LAK on r2SCAN geometries predicts that a Zn atom (bonded to 4 O; 2.79 Å from the defect) at interstitial H (charge -1; as a hydroxyl; nearest metals Zn at 2.3 Å, Ga at 2.5 Å, Zn at 2.8 Å, Ga at 2.9 Å and Ga at 3.2 Å) in a-InGaZnO4 (remark: such values missed their lab check; a learned potential made the glass; it may ionize in a larger cell; metals trap two of the electrons, and in HSE06 such forms are almost never as stable as charge +1; includes a lasting rearrangement of the glass) has a ⁶⁷Zn quadrupolar coupling constant C_Q of -18.5 MHz.